Simulation summary

RPBE ΔSCF on r²SCAN+rVV10 geometries run on TiN(111), with a full layer of O in the places of the next N, and H on one O in three, O atom (bonded to Ru) of intact adsorbed RuO4, coverage 1.08 per nm² (remark: not checked against measurements; an idealized termination; partly dissociated, with a bond stretched by over 18%; a bond of the surface opens; a charge-transfer final state, so the main line may lie higher) finished: chemical shift of the oxygen 1s binding energy relative to oxygen bonded to ruthenium in RuO4 vapour, corrected by adding the work function of the adsorbate-free surface = -5.56 eV
PBEsol ΔSCF on r²SCAN geometries run on IGZO (P2/m), Zn–H complex (Zn_Ga–H_i), Ga and Zn ordered in rows, charge 0, atom: O with 1 H at 0.97 Å and 3 Zn at 2.00 to 2.10 Å, 1.0 Å from the defect (remark: such values missed their lab check) finished: O 1s binding energy shift with respect to the corresponding site in the pristine bulk = 1.19 eV, ΔE_B(O 1s) relative to the perfect-crystal O site average = 1.28 eV
HSE06 ΔSCF run on Hf0.5Zr0.5O2/SiO2/Si(001), O atom (bonded to 2 Si at 1.65 to 1.66 Å with an angle of 139°; 2.6 Å from the defect's centre; 2.9 Å into the amorphous SiO2 from the Si/SiO2 interface at the channel's upper face) at an O vacancy (charge 0; 2.2 Å into the amorphous SiO2 from the Si/SiO2 interface at the channel's upper face) in a stack (remark: atoms' shifts narrowly missed their lab check; one small model of the interface) finished: O 1s XPS peak shift on the binding-energy scale, measured from the mean position inside the defect-free amorphous SiO2 covering the top of the channel = -0.39 eV
PBEsol ΔSCF on r²SCAN+rVV10 geometries run on Si(100)-(2×1):Cl with Cl–Si–Si–Cl dimers, O atom (in C2H4O; bonded to C, and to Si of the surface) of reacted MeCHO (inserted into a surface Si-Si bond), adsorbed at a surface density of 0.85 × 10¹⁴ per cm² (remark: not checked against measurements; other products may be lower) finished: core-level O 1s binding-energy shift (relative to O bonded to C in gaseous MeCHO) = -1.35 eV